Calculated properties

## bixbyite In2O3 (Ia-3), Na on In's site, charge 0, C2 symmetry, local vibrational mode: the only one, mainly a stretch of O-O
DFT (r2SCAN) results
mode kinetic energy fraction on the defect O: 0.50
mode kinetic energy fraction on O at 1.51 Å from the defect's O: 0.50
angle between ⟨110⟩ and the displacement of the defect O atom: 7 deg

## 2H-tungsten disulfide (P6_3/mmc), tantalum incorporated on the tungsten sublattice complexed with the hydrogen interstitial, 2H polytype, at the measured lattice, charge 0, C2v symmetry, local vibrational mode: the 4th highest of 4, mostly of atoms other than the defect's H, in a phonon gap
DFT (r2SCAN) results
mode KE fraction on one W at 1.83 Å from defect H (higher of 2 values): 0.24
mode KE fraction on one W at 1.83 Å from defect H (lower of 2 values): 0.23
kinetic energy fraction of the mode localized on a Ta neighbor at 1.91 Å from the defect H: 0.22

## 2H-WSe2 (P63/mmc), Cl on Se's site next to O on Se's site, 2H polytype, at the measured lattice, charge +1, C3v symmetry, local vibrational mode: the 2nd highest of 4, 2-fold degenerate
DFT (r2SCAN) results
mode kinetic energy fraction on the defect O: 0.95

## zinc-blende CdTe (F-43m), vacancy of Te next to interstitial H, charge -1, C2v symmetry, local vibrational mode: the 2nd highest of 3, a bend or wag of H across its bonds to Cd and Cd
DFT (r2SCAN) results
remark: the cell may be too small
mode kinetic energy fraction on the defect H: 0.99
angle between ⟨100⟩ and the displacement of the defect H atom: 0 deg

## alpha-gallium nitride, phosphorus incorporated on the nitrogen sublattice complexed with sulfur incorporated on the nitrogen sublattice, charge +1, C1 symmetry, local vibrational mode: the highest of 3, in a phonon gap
DFT (r2SCAN) results
mode kinetic energy fraction on the defect P: 0.74
kinetic energy fraction of the mode localized on a Ga neighbor at 2.18 Å from the defect P: 0.12
kinetic energy fraction of the mode localized on a Ga neighbor at 2.21 Å from the defect P: 0.04
mode KE fraction on one Ga at 2.20 Å from defect P (higher of 2 values): 0.03
mode KE fraction on one Ga at 2.20 Å from defect P (lower of 2 values): 0.02
inclination to the c axis of the motion of the phosphorus atom in the defect: 51 deg

## zinc-blende GaAs (F-43m), C on As's site next to interstitial Li, charge 0, C3v symmetry, local vibrational mode: the highest of 4, mainly a stretch of Ga-C
DFT (r2SCAN) results
mode kinetic energy fraction on the defect C: 0.93
kinetic energy fraction of the mode localized on a Ga neighbor at 2.09 Å from the defect C: 0.03
mode kinetic energy fraction on the defect Li: 0.03
angle between ⟨111⟩ and the displacement of the defect C atom: 0 deg

## θ-Al2O3 (C2/m), Ga on Al's site next to Si on Al's site, charge -1, C1 symmetry, local vibrational mode: the only one, mainly a stretch of O-Si
DFT (r2SCAN) results
squared amplitude of the normalised mass-weighted eigenvector on one O atom at a distance of 1.65 Å from the defect Si: 0.73
mode kinetic energy fraction on the defect Si: 0.11
fractional contribution to the mode kinetic energy from an Al atom in the neighbourhood of the defect: 0.08

## zinc-blende indium phosphide, cadmium incorporated on the indium sublattice complexed with silicon incorporated on the indium sublattice, charge 0, Cs symmetry, local vibrational mode: the 5th highest of 8 found about its light atoms, mostly of atoms other than the defect's Si, in a phonon gap
DFT (r2SCAN) results
remark: further local modes may be missing
kinetic energy fraction of the mode localized on a P neighbor at 2.28 Å from the defect Si: 0.53
kinetic energy fraction of the mode localized on a P neighbor at 2.31 Å from the defect Si: 0.14
mode KE fraction on one P at 2.32 Å from defect Si (higher of 2 values): 0.09
mode KE fraction on one P at 2.32 Å from defect Si (lower of 2 values): 0.09
fractional contribution to the mode kinetic energy from a Cd atom in the neighbourhood of the defect: 0.02